Calculated properties

* BCl<sub>3</sub> adsorbed on AlN(10-10), with one F on each top Al and one H on each top N, molecular adsorption, coverage 1.08 nm⁻²: RPBE-D3//r2SCAN+rVV10 (remark: not checked against measurements; at best metastable, as a reacted form is lower in r2SCAN+rVV10) E<sub>slab</sub>+ads − E<sub>slab</sub> − E<sub>ads</sub>,free -0.39 eV
* SiHCl<sub>3</sub> on Cp-covered NiSi(111) (mixed Ni/Si termination, initially 1.9 Cp ligands per nm²), lateral cell area: 1.54 nm²: optB88-vdW//rev-vdW-DF2 (remark: the same calculation in rev-vdW-DF2 missed its lab check on clean surfaces) chemisorption or physisorption energy (negative if bound) -0.67 eV
* acetylacetone (enol) adsorbed on bare β-Si3N4(10-10), molecular adsorption, coverage 0.76 nm⁻²: rev-vdW-DF2//r2SCAN+rVV10 (remark: not checked against measurements; at best metastable, as a reacted form is lower in r2SCAN+rVV10; a bond of the surface opens) E<sub>slab</sub>+ads − E<sub>slab</sub> − E<sub>ads</sub>,free -3.22 eV
* NH<sub>3</sub> adsorbed at Ru(10-15) with 2.4 nm⁻² of pre-adsorbed Me-amd, 1.69 nm² cell, Me-amd: N,N'-dimethylacetamidinate: r2SCAN+rVV10//rev-vdW-DF2 (remark: the same calculation in rev-vdW-DF2 missed its lab check on clean surfaces) chemisorption or physisorption energy (negative if bound) -1.04 eV